With PBEsol, we obtain for a (100) film of FePt8 (about 8 Å thick ({110} on the underlying cubic axes), with Ag for the outermost Pt) a work function of 4.42 eV. Calculations on a (100) film of TiWCu (about 8 Å thick, orientation given in the ordered crystal's axes, with silver in place of the outermost copper) with PBEsol yield a work function of 4.05 eV. With PBEsol, we obtain for the (110) surface of VNi$_2$Ga [Fm$\bar{3}$m] (t$_{film}$ = 4.0 Å) a work function of 4.85 eV. Calculations on the (101) surface of HfTi$_2$Al$_4$ [I4/mmm] (t$_{film}$ = 16.6 Å) with PBEsol yield a work function of 4.46 eV. With r2SCAN, we obtain for the (100) surface of TaSi$_2$C$_3$ [I$\bar{4}$m2] (t$_{film}$ = 7.9 Å) a work function of 4.42 eV. With HISS, we obtain for the (100) surface of LaAu2Ag2 [I4/mmm] (4.0 Å film) a work function of 4.01 eV. With HISS, we obtain for the (10$\bar{1}$0) surface of La$_3$AuAl$_3$Si$_2$ [P$\bar{6}$2m] (t$_{film}$ = 18.7 Å) a work function of 2.37 eV. With r2SCAN, we obtain for a (10-10) film of SrLa2Cu6 (about 13 Å thick ({11-20} on the underlying hexagonal axes), with Ni for the outermost Cu) a work function of 3.17 eV. Calculations on a (10-10) film of V$_2$W (parent-cubic {211} orientation, with a thickness of about 11 Å) with HSE06 yield a work function of 3.95 eV. With PBEsol, we obtain for the (010) surface of La$_8$Al$_2$Ge [C2/m] (t$_{film}$ = 7.8 Å) a work function of 3.22 eV. Calculations on the (110) surface of Pt$_3$Pd$_2$ [I4/mmm] (t$_{film}$ = 3.9 Å) with rev-vdW-DF2 yield a work function of 5.73 eV. Calculations on the (11$\bar{2}$0) surface of ZrNiGe [P6$_3$mc] (t$_{film}$ = 8.1 Å) with TASK (remark: doubtful) yield a work function of 3.53 eV. With LDA, we obtain for the (11$\bar{2}$0) surface of LaGa$_2$Si$_2$ [P$\bar{3}$m1] (t$_{film}$ = 12.8 Å) a work function of 3.95 eV. Calculations on the (100) surface of ScAu8Ag2 [C2/m] (21.4 Å film) with r2SCAN yield a work function of 4.32 eV. With PBEsol, we obtain for the (010) surface of Nb$_2$WRuO$_8$ [Cmmm] (t$_{film}$ = 10.3 Å) a work function of 4.44 eV. With HISS, we obtain for the (100) surface of TaRuRhGa [I$\bar{4}$m2] (t$_{film}$ = 10.3 Å) a work function of 4.73 eV. With PBEsol, we obtain for the (010) surface of CsBiN [C2/m] (t$_{film}$ = 8.1 Å) a work function of 2.47 eV. With BEEF-vdW, we obtain for the (110) surface of Sr2Pt2GaAl [Ibam] (11.4 Å film) a work function of 3.28 eV. With r2SCAN, we obtain for the (10$\bar{1}$0) surface of ScRhAs [P$\bar{6}$2m] (t$_{film}$ = 22.7 Å) a work function of 3.52 eV. With LDA, we obtain for the (001) surface of Hf4TiC2N3 [Immm] (7.9 Å film) a work function of 3.58 eV. Calculations on the (110) surface of TiIrZnGa [F-43m] (10.8 Å film) with MS-PBEl yield a work function of 4.38 eV. Calculations on the (010) surface of Fe2CoNi3 [Cmmm] (15.7 Å film) with PBEsol yield a work function of 4.80 eV. Calculations on the (110) surface of MgHfPtZn [F$\bar{4}$3m] (t$_{film}$ = 4.5 Å) with LDA yield a work function of 3.72 eV. Calculations on the (110) surface of Rh4PdAl5 [P4/mmm] (6.3 Å film) with rev-vdW-DF2 yield a work function of 4.95 eV. With HSE06, we obtain for the (110) surface of Cr$_2$Co [I4/mmm] (t$_{film}$ = 8.5 Å) a work function of 4.37 eV. Calculations on the (100) surface of TlCuF$_3$ [I4/mcm] (t$_{film}$ = 5.9 Å) with r2SCAN+rVV10+SOC yield a work function of 6.16 eV. Calculations on the (100) surface of Y$_3$Te$_2$Se [I4/mmm] (t$_{film}$ = 8.4 Å) with GAM yield a work function of 3.20 eV. With HSE06, we obtain for the (010) surface of Nb$_2$Sn$_3$ [Cmce] (t$_{film}$ = 10.1 Å) a work function of 4.88 eV. Calculations on the (100) surface of VMoTaO$_6$ [P$\bar{4}$2$_1$m] (t$_{film}$ = 7.1 Å) with PBEsol (remark: doubtful) yield a work function of 4.93 eV. Calculations on the (010) surface of ZrNbNiP [P2$_1$/m] (t$_{film}$ = 3.6 Å) with r2SCAN yield a work function of 3.39 eV. Calculations on the (001) surface of Fe$_2$Al [I4$_1$/amd] (t$_{film}$ = 11.2 Å) with r2SCAN yield a work function of 4.56 eV. Calculations on a (11-20) film of IrRhZn$_4$Si$_2$ (~8 Å thick, outermost Ir replaced by Ru) with vdW-DF-C09 yield a work function of 4.54 eV.